{"formula": "the C11b MoSi2(110) / 4 atomic planes of rock-salt TiN(001) / C11b MoSi2(110) junction", "case": "listed from the bottom up, matched at 6:12:6 surface cells, strained by up to 2.5%, each crystal's close-packed rows turned from the last one's by 3° then 3°", "xc": "DFT-r2SCAN", "remark": "an idealized interface", "perpendicular distance from the topmost atomic plane of TiN to the first atomic plane of the MoSi2 above [angstrom]": 2.56, "shortest N–Si interatomic distance at the upper MoSi2/TiN interface [angstrom]": 2.64, "shortest N–Mo interatomic distance at the upper MoSi2/TiN interface [angstrom]": 2.35, "shortest Ti–Si interatomic distance at the upper MoSi2/TiN interface [angstrom]": 2.55, "shortest Ti–Mo interatomic distance at the upper MoSi2/TiN interface [angstrom]": 2.78}
{"formula": "amorphous Na2Si2O5", "case": "reaction Na-O + H2O → Na-OH + H-O of one molecule with one Na-O bond, at one 2.33 Å bond picked as typical, with the attacked Na bonded to 5 O, and the leaving O to 1 Si and 3 Na at angles of 94°, 101° and 113° to the bond", "xc": "PBE0-D3(BJ) on r²SCAN+rVV10 geometries", "remark": "barely checked against measurements; a learned potential made the glass; other bonds change too; probably about 0.2 eV too low, to judge by coupled cluster on molecules; the search is unsure in glasses with a metal; the attacked bond doesn't fully break", "energy of the transition state with respect to the separated reactants (free molecule and glass) [eV]": 0.65, "activation barrier ΔE‡ referenced to the molecule's most stable precursor state at the bond [eV]": 1.46}
{"formula": "tetragonal (P4mm) PbTiO3(001) sandwiched between short-circuited V(001) electrodes", "case": "17 cation planes thick, ending in TiO2, bcc V strained to fit the film, abrupt single-domain model, planes counted from the interface that the polarization points away from", "xc": "r²SCAN+rVV10", "remark": "not checked against measurements; the electrode is strained by up to 7.9%", "g(EF) for cation layer 13 [per eV per cation]": 0.54, "g(EF) for cation layer 14 [per eV per cation]": 0.0063, "g(EF) for cation layer 15 [per eV per cation]": 0.65, "g(EF) for cation layer 16 [per eV per cation]": 0.0081, "g(EF) for cation layer 17 [per eV per cation]": 0.46}
{"formula": "4H-CSi", "sg": "#186", "case": "pair made of a C self-interstitial and an O interstitial (C_i–O_i), polytype 4H, defect charge +2, C position with 4-fold Si coordination at 1.88-1.90 Å", "xc": "DFT-r2SCAN", "remark": "such values missed their lab check; the frozen core may make Si's shifts 10 to 20% too large", "initial-state chemical shift of the silicon 2p binding energy for one atom 1.4 Å from the centre of the defect, referenced to the perfect lattice [eV]": 1.15, "mean initial-state Si 2p binding energy shift of 2 atoms at 2.5 Å from the defect centre, relative to the pristine crystal [eV]": 0.95, "initial-state chemical shift of the silicon 2p binding energy for one atom 2.8 Å from the centre of the defect, referenced to the perfect lattice [eV]": 1.28, "mean initial-state Si 2p binding energy shift of 2 atoms at 3.3 Å from the defect centre, relative to the pristine crystal [eV]": 0.86}
{"formula": "fluorinated (0001)-oriented alpha-phase Al2O3, fluorine areal density 15.3×10¹⁴ cm⁻²", "case": "reaction Al* + 3 F* + 2 H2(g) → Al vacancy + AlH2F(g) + 2 HF(g) at a top Al atom (originally bonded to 3 O and 3 F), cell area 1.37 nm²", "xc": "rev-vdW-DF2//r²SCAN+rVV10", "remark": "r2SCAN+rVV10 missed its lab check on which materials etch", "overall energy of reaction per atom etched [eV]": 7.29}
{"formula": "Co-doped polar orthorhombic ZrO2 (Pca2₁) with Co on 6.25% of cation sites and charge-compensating vacancies on 3.12% of O sites", "case": "fully relaxed at zero stress, one Zr30Co2O62 special quasirandom structure, uniform switching path that exchanges the polar and spacer layers", "xc": "DFT-r2SCAN", "remark": "not checked against measurements", "transition-state energy for polarization switching, relative to the initial polar state [meV per formula unit]": 45.1, "energy of the switched state relative to the initial state, with the dopant sites unchanged [meV per formula unit]": 40.8, "half the switched polarization along c [μC/cm2]": 43.0}
{"formula": "amorphous In-Zn oxide (In:Zn = 1:3)", "case": "Zn atom (bonded to 4 O; to 5 O without the defect; 2.66 Å from the defect) at an O vacancy holding one H (charge -1; as H on metal; the missing O was bonded to 3 In and 1 Zn; nearest metals In at 1.7 Å, Zn at 2.0 Å, Zn at 2.2 Å, Zn at 2.7 Å and Zn at 3.0 Å)", "xc": "DFT-r2SCAN", "remark": "such values missed their lab check; a learned potential made the glass; it may ionize in a larger cell; metals trap two of the electrons, and in HSE06 such forms are almost never as stable as charge +1", "electric quadrupole interaction constant C_Q(⁶⁷Zn) [MHz]": 14.6, "quadrupolar asymmetry parameter ηQ": 0.49}
{"formula": "first intermediate in the aqueous cleavage of the Ge-Si bond of Ge(SiH3)(OH)2-SiH3 (a cluster model of SiGe) by F⁻", "case": "3 further explicit waters, etchant at 1 mol/L, associative path; at this point: adduct", "xc": "ωB97M-V/SMD//B3LYP-D4", "WBI(Ge–Si_leaving)": 0.94, "q_IAO(central Ge) [e]": 0.87, "charge of the departing Si atom in the intrinsic atomic orbital basis [e]": 0.42, "Wiberg bond order of the new Ge–F bond": 0.20}
{"formula": "isolated neutral Cu–Pd atom pair", "case": "most stable electronic state found, E = 0 for the dissociated atoms", "xc": "scalar-relativistic Hartree-Fock", "remark": "not checked against measurements", "interaction energy at a separation of 1.3 Å [eV]": 35.95, "interaction energy at a separation of 1.4 Å [eV]": 22.74, "interaction energy at a separation of 1.5 Å [eV]": 14.28, "interaction energy at a separation of 1.6 Å [eV]": 8.842, "interaction energy at a separation of 1.8 Å [eV]": 3.096, "interaction energy at a separation of 2 Å [eV]": 0.782}
{"formula": "Co/Si-terminated CoSi(100) with one Co atom 3.0 Å below the surface replaced by Ru", "xc": "BEEF-vdW on rescaled rev-vdW-DF2 geometries", "remark": "the same calculation in rev-vdW-DF2 missed its lab check on pure metals; the clean slab may be magnetic", "Ru-for-Co substitutional energy E_subst (reference states: pure solid Ru, pure ferromagnetic solid Co) [eV]": 0.17}
{"formula": "a-In–Ga–Zn–O with cation ratio In:Ga:Zn = 4:2:3", "case": "O atom (bonded to 2 In, 1 Ga and 1 Zn; 3.88 Å from the defect) at an O vacancy holding one H (charge -1; as H on metal; the missing O was bonded to 3 In; nearest metals In at 1.4 Å, In at 2.1 Å, In at 2.3 Å, Zn at 2.9 Å and Zn at 3.3 Å)", "xc": "LAK on r²SCAN geometries", "remark": "such values missed their lab check; a learned potential made the glass; it may ionize in a larger cell; metals trap two of the electrons, and in HSE06 such forms are almost never as stable as charge +1", "electric quadrupole coupling constant C_Q of the O-17 nucleus [MHz]": -3.02}
{"formula": "beta-N4Si3", "sg": "#176", "case": "C interstitial (C_i), q = -1, S = 1/2, approximate Cs symmetry", "xc": "DFT-HSE06", "total carbon spin population [electrons]": 0.03, "total nitrogen spin population [electrons]": 0.91, "total silicon spin population [electrons]": 0.06}
{"formula": "wurtzite AlN containing 33.3 at.% gadolinium relative to total cations", "case": "(0001) film, biaxial strain ε = +1%, one quasi-random cation arrangement in an Al32Gd16N48 cell", "xc": "DFT-PBEsol", "remark": "not checked against measurements", "ε⊥^S (static, E ⊥ c)": 11.48, "ε∥(0) for E ∥ c at fixed strain": 15.14}
{"formula": "bare ruthenium(0001)", "case": "reaction Ru(EtCp)(NC4H4) → Ru(EtCp)* + NC4H4* (Ru(EtCp)(NC4H4) = (ethylcyclopentadienyl)(pyrrolyl)ruthenium), supercell area of 1.01 nm²", "xc": "rev-vdW-DF2//r²SCAN+rVV10", "remark": "r2SCAN+rVV10 missed its lab check on barriers; a higher saddle may lie on the way; crowded by its periodic images; the adsorbed molecule has a nearly broken bond", "activation barrier from the adsorbed state [eV]": 0.77}
{"formula": "isolated neutral Ti–Hf atom pair", "case": "lowest-lying state found, unrestricted orbitals", "xc": "scalar-relativistic LDA", "remark": "unlike r2SCAN's", "difference between the numbers of majority- and minority-spin electrons at 1.3 Å": 2, "difference between the numbers of majority- and minority-spin electrons at 1.4 Å": 2, "difference between the numbers of majority- and minority-spin electrons at 1.5 Å": 2, "difference between the numbers of majority- and minority-spin electrons at 1.6 Å": 2}
{"formula": "2H-Se2W", "case": "N interstitial (N_i)", "xc": "DFT-HSE06", "remark": "a lower state may be missing; a charge may not be stable; this method missed its lab check", "highest stable charge q [e]": 1}